Calculated properties

We ran r2SCAN on Ra₂LuPoO₆ (Fm3̄m, no. 225) and found that its calculated energy gap is 0.0 eV. When LaFe₄Cm₃O₁₂ (Pm, no. 6) is calculated with HSE06, the calculated energy gap is 3.6 eV. When Ca₂Pd₉Ga₃ (C2/c, no. 15) is calculated with r2SCAN, the calculated energy gap is 0.0 eV. We ran HSE06 on Pb₆(Te₂O₆)(TeO₃)₂Br₄ (C2/m, no. 12) and found that its calculated energy gap is 3.6 eV.